When the (11-20) surface plane of rhombohedral PbSn4S3Te2 (#160) (8.6 Å film) is calculated with r²SCAN (remark: doubtful: it includes the strain energy of another functional's geometry), the surface formation energy is 0.14 J/m2.

We ran RPBE on the (100) surface plane of orthorhombic NiPtSi2 (#31) (7.0 Å film) (remark: doubtful: it includes the strain energy of another functional's geometry) and found that its surface formation energy is 1.42 J/m2.

We ran r²SCAN on the (110) surface of InN (F-43m) (10.6 Å film) and found that its surface formation energy is 1.53 J/m2.

When the (10-11) surface plane of rhombohedral Sn4As3 (#166) (7.0 Å film) is calculated with r²SCAN (remark: doubtful: it includes the strain energy of another functional's geometry), the surface formation energy is 0.51 J/m2.

We ran PET-OMat-S+D3(BJ) (machine-learned potential) on the (010) surface plane of monoclinic BiSbSe3 (#9) (14.9 Å film) and found that its surface formation energy is 0.35 J/m2.

When the (010) surface plane of orthorhombic ordered Ge0.5Si0.5O2 (#65) (12.2 Å film) is calculated with rigid-ion Morse (force field), the surface formation energy is 1.85 J/m2.

We ran PBE on the (010) surface of Au3In2Bi (C2/m) (5.4 Å film) and found that its surface formation energy is 0.29 J/m2.

We ran LDA on the (100) surface of ZrMoIr2Si2 (Pmn21) (3.8 Å film) (remark: doubtful: it includes the strain energy of another functional's geometry) and found that its surface formation energy is 2.89 J/m2.

We ran PET-OMAD-S (machine-learned potential) on the (11-20) surface plane of trigonal BeCdSeTe (#156) (6.2 Å film) and found that its surface formation energy is 0.33 J/m2.

When the (10-10) surface of HfTi2N3 (P-3m1) (7.9 Å film) is calculated with PBEsol, the surface formation energy is 2.94 J/m2.

When the (11-20) surface plane of trigonal ordered GaP0.5Sb0.5 (#156) (8.3 Å film) is calculated with r²SCAN+D3(BJ) (remark: doubtful: it includes the strain energy of another functional's geometry), the surface formation energy is 0.59 J/m2.

When the (110) surface plane of cubic Ga2RhRu (#225) (6.3 Å film) is calculated with PBE (remark: doubtful: it includes the strain energy of another functional's geometry), the surface formation energy is 1.55 J/m2.

We ran PBE on the (100) surface plane of orthorhombic TiSiO4 (titanium orthosilicate) (#65) (9.5 Å film) and found that its surface formation energy is 0.70 J/m2.

When the (100) surface plane of tetragonal ordered In0.2Ga0.8 (#125) (11.4 Å film) is calculated with PBE (remark: doubtful: it includes the strain energy of another functional's geometry), the surface formation energy is 0.52 J/m2.

When the (11-20) surface of MgS2 (R-3m) (15.9 Å film) is calculated with PET-OMAD-S (machine-learned potential), the surface formation energy is 0.65 J/m2.

We ran PET-OMat-S (machine-learned potential) on the (010) surface plane of monoclinic Cu2NiPt (#8) (7.9 Å film) and found that its surface formation energy is 1.89 J/m2.

We ran PET-OMat-S (machine-learned potential) on the (010) surface plane of orthorhombic RuNiCo (#44) (8.8 Å film) and found that its surface formation energy is 2.62 J/m2.

We ran PBE on the (110) surface plane of tetragonal AlRu2Nb (#123) (6.6 Å film) and found that its surface formation energy is 2.28 J/m2.

When the (11-20) surface plane of trigonal Si2CGe (#156) (3.4 Å film) is calculated with PBE (remark: doubtful: it includes the strain energy of another functional's geometry), the surface formation energy is 0.31 J/m2.

When the (001) surface plane of C54 titanium digermanide (#70) (13.2 Å film) is calculated with MACE-MPA-0 (machine-learned potential), the surface formation energy is 1.42 J/m2.

When the (110) surface of Si2N2O (Cmc21) (9.4 Å film) is calculated with LDA (remark: doubtful: it includes the strain energy of another functional's geometry), the surface formation energy is 2.09 J/m2.

When the (110) surface plane of tetragonal ordered Hf0.5Zr0.5C (#123) (4.6 Å film) is calculated with PET-OMAD-S (machine-learned potential), the surface formation energy is 1.84 J/m2.

When the (10-10) surface plane of trigonal ordered Ta0.5Nb0.5C (#164) (8.1 Å film) is calculated with r²SCAN+SOC (remark: doubtful: it includes the strain energy of another functional's geometry), the surface formation energy is 2.16 J/m2.

We ran MACE-MPA-0 (machine-learned potential) on the (11-20) surface plane of rhombohedral InBP2 (#160) (3.6 Å film) and found that its surface formation energy is 0.17 J/m2.

When the (11-20) surface plane of trigonal ordered In0.5Ga0.5N (#156) (6.7 Å film) is calculated with PBEsol, the surface formation energy is 1.40 J/m2.

When the (10-10) surface of Cs2MgCdBr6 (P-3m1) (6.6 Å film) is calculated with PBEsol, the surface formation energy is 0.09 J/m2.

When the (010) surface plane of orthorhombic ordered Sn0.5Si0.5O2 (#65) (12.9 Å film) is calculated with LDA (remark: doubtful: it includes the strain energy of another functional's geometry), the surface formation energy is 1.50 J/m2.

When the (110) surface plane of sphalerite zinc telluride (4.3 Å film) is calculated with SevenNet-l3i5 (machine-learned potential), the surface formation energy is 0.17 J/m2. Measurements on it find a surface energy of 0.56 J/m² ((110) face, fracture energy, fracture experiments).

When the (010) surface plane of orthorhombic CoFeB2 (#38) (8.6 Å film) is calculated with r²SCAN+rVV10 (remark: doubtful: it includes the strain energy of another functional's geometry), the surface formation energy is 3.40 J/m2.

We ran PBE on the (001) surface plane of B20 cobalt monogermanide (7.0 Å film) and found that its surface formation energy is 1.29 J/m2.

When the (010) surface plane of monoclinic Cu2Pt (#11) (4.0 Å film) is calculated with PBEsol, the surface formation energy is 2.11 J/m2.

When the (110) surface plane of chalcopyrite cadmium germanium diphosphide (#122) (6.1 Å film) is calculated with r²SCAN, the surface formation energy is 0.75 J/m2.